{"formula": "copper substituted for silicon at the (111) twin boundary in MnP-structured NiSi", "case": "Γ = 1/1.14 atoms/nm²", "xc": "DFT (r2SCAN)", "remark": "not checked against measurements", "segregation energy from a substitutional site in bulk NiSi (negative if bound) (most stable site) [eV]": 0.08}